We ran ωB97M-V//ωB97X-D3(BJ) on the insertion SiF4(g) + SiH2(g) → SiH2FSiF3(g) and found that its Eckart tunneling factor at the highest transition state (100 °C) is 1, its Eckart tunneling factor at the highest transition state (200 °C) is 1, its Eckart tunneling factor at the highest transition state (300 °C) is 1 and its Eckart tunneling factor at the highest transition state (400 °C) is 1.

We ran ωB97M-V//ωB97X-D3(BJ) on the gas-phase reaction MoOF4 + Si(OH)(NH2)3 → MoO(OSi(NH2)3)F3 + HF (second reactant: a molecular model of a silanol on nitride; surface modeled: silicon nitride) and found that its Eckart tunneling factor at the highest transition state (100 °C) is 1, its Eckart tunneling factor at the highest transition state (200 °C) is 1, its Eckart tunneling factor at the highest transition state (300 °C) is 1 and its Eckart tunneling factor at the highest transition state (400 °C) is 1.

We ran ωB97M-V//ωB97X-D3(BJ) on the gas-phase ligand exchange GeCl4 + Al(C2H5)3 → GeCl3CH2CH3 + Al(C2H5)2Cl and found that its Eckart tunneling factor at the highest transition state (100 °C) is 1, its Eckart tunneling factor at the highest transition state (200 °C) is 1, its Eckart tunneling factor at the highest transition state (300 °C) is 1 and its Eckart tunneling factor at the highest transition state (400 °C) is 1.

When the gas-phase reaction Pt(CH3)2(CO)2 + HCl → Pt(CH3)Cl(CO)2 + CH4 is calculated with ωB97M-V//ωB97X-D3(BJ), the Eckart tunneling factor at the highest transition state (100 °C) is 2.1, the Eckart tunneling factor at the highest transition state (200 °C) is 1.6, the Eckart tunneling factor at the highest transition state (300 °C) is 1.4 and the Eckart tunneling factor at the highest transition state (400 °C) is 1.2.

When the gas-phase ligand exchange SiCl4 + SiH(CH3)3 → SiHCl3 + SiCl(CH3)3 is calculated with ωB97M-V//ωB97X-D3(BJ), the Eckart tunneling factor at the highest transition state (100 °C) is 1, the Eckart tunneling factor at the highest transition state (200 °C) is 1, the Eckart tunneling factor at the highest transition state (300 °C) is 1 and the Eckart tunneling factor at the highest transition state (400 °C) is 1.

When vapor-phase SiH4 addition to WOF4 producing WH(SiH3O)F4 is calculated with ωB97M-V//ωB97X-D3(BJ), the Eckart tunneling factor at the highest transition state (100 °C) is 1.1, the Eckart tunneling factor at the highest transition state (200 °C) is 1.1, the Eckart tunneling factor at the highest transition state (300 °C) is 1 and the Eckart tunneling factor at the highest transition state (400 °C) is 1.

When the gas-phase reaction CH3C(O)OH + cyclo[OSiH2OSiH2OSiH2] → CH3C(O)OSiH2OSiH2OSiH2OH (second reactant: a molecular model of a siloxane ring of three Si; surface modeled: silica) is calculated with ωB97M-V//ωB97X-D3(BJ), the Eckart tunneling factor at the highest transition state (100 °C) is 1, the Eckart tunneling factor at the highest transition state (200 °C) is 1, the Eckart tunneling factor at the highest transition state (300 °C) is 1 and the Eckart tunneling factor at the highest transition state (400 °C) is 1.

We ran ωB97M-V//ωB97X-D3(BJ) on the gas-phase reaction Ga(C2H5)3 + HCOOH → Ga(C2H5)2(HCOO) + C2H6 and found that its Eckart tunneling factor at the highest transition state (100 °C) is 1, its Eckart tunneling factor at the highest transition state (200 °C) is 1, its Eckart tunneling factor at the highest transition state (300 °C) is 1 and its Eckart tunneling factor at the highest transition state (400 °C) is 1.